HfSnSiO6 (P2) (+1.5% strain applied along the [010] axis) was studied in PET-OMAD-S (machine-learned potential), where its strain-induced change in total energy equals 0.562 meV atom⁻¹ and its σ (uniaxial, tension positive) equals 0.596 GPa.
PdPt3Si4 (Pm) (+2.4% equibiaxial strain in (100)) was studied in SevenNet-l3i5 (machine-learned potential), where its strain-induced change in total energy equals 10.32 meV atom⁻¹ and its average in-plane stress (tensile positive) equals 4.422 GPa.
Within MACE-MPA-0 (machine-learned potential), 1T-palladium ditelluride (+1.6% biaxial strain in (0001), no Poisson relaxation) is found to have a strain-induced change in total energy of 5.105 meV atom⁻¹ and an average in-plane stress (tensile positive) of 1.961 GPa.
Within PBE, Sn2GeTe3 (P-3m1) (+2.4% strain applied along the [1-100] axis) is found to have a strain-induced change in total energy of 3.252 meV atom⁻¹ and a σ (uniaxial, tension positive) of 1.250 GPa.
Within PBE, Pb2SSe (R-3m) (-0.75% equibiaxial strain in (0001)) is found to have a strain-induced change in total energy of 0.791 meV atom⁻¹ and an average in-plane stress (tensile positive) of -0.570 GPa.
SnSi2CGe2 (P3m1) (-3% uniaxial strain along [0001]) was studied in PBEsol, where its strain-induced change in total energy equals 10.54 meV atom⁻¹ and its σ (uniaxial, tension positive) equals -5.752 GPa.
LuYCl6 (C2) (+0.5% strain applied along the [100] axis) was studied in PBE+D3(BJ), where its strain-induced change in total energy equals 0.048 meV atom⁻¹ and its σ (uniaxial, tension positive) equals 0.104 GPa.
Within PBE+D3(BJ), W2NbTaS8 (Pmm2) (+4.5% biaxial strain in (010), no Poisson relaxation) is found to have a strain-induced change in total energy of 57.11 meV atom⁻¹ and an average in-plane stress (tensile positive) of 10.49 GPa.
Pb6O (P-31c) (-3% equibiaxial strain in (0001)) was studied in MACE-MPA-0 (machine-learned potential), where its strain-induced change in total energy equals 8.104 meV atom⁻¹ and its average in-plane stress (tensile positive) equals -1.643 GPa.
Within MACE-MPA-0 (machine-learned potential), Ge3SiO8 (R-3) (+2.4% biaxial strain in (0001), no Poisson relaxation) is found to have a strain-induced change in total energy of 18.37 meV atom⁻¹ and an average in-plane stress (tensile positive) of 13.28 GPa.
cubic perovskite barium titanium oxide (+3% biaxial strain in (001), no Poisson relaxation) was studied in rigid-ion Morse (force field), where its strain-induced change in total energy equals 23.25 meV atom⁻¹ and its average in-plane stress (tensile positive) equals 8.926 GPa.
MgYAuPb (F-43m) (+2% biaxial strain in the (001) plane, other dimensions held) was studied in AM05, where its strain-induced change in total energy equals 6.929 meV atom⁻¹ and its average in-plane stress (tensile positive) equals 2.560 GPa.
W4Ti (Fmmm) (+1.6% biaxial strain in (001), no Poisson relaxation) was studied in EAM (force field), where its strain-induced change in total energy equals 14.67 meV atom⁻¹ and its average in-plane stress (tensile positive) equals 8.681 GPa.
VZrN2 (P-3m1) (-1.5% equibiaxial strain in (0001)) was studied in SevenNet-l3i5 (machine-learned potential), where its strain-induced change in total energy equals 6.654 meV atom⁻¹ and its average in-plane stress (tensile positive) equals -6.761 GPa.
V2Ta Laves phase (Fd-3m) (+1.5% strain applied along the [001] axis) was studied in PET-MAD-S 1.6 (machine-learned potential), where its strain-induced change in total energy equals 2.300 meV atom⁻¹ and its σ (uniaxial, tension positive) equals 3.371 GPa.
Within PET-MAD-S 1.6+D3(BJ) (machine-learned potential), AlBNP (P-6m2) (+4.5% shear strain between [1-100] and [11-20]) is found to have a strain-induced change in total energy of 13.84 meV atom⁻¹ and a σ_shear of 6.671 GPa.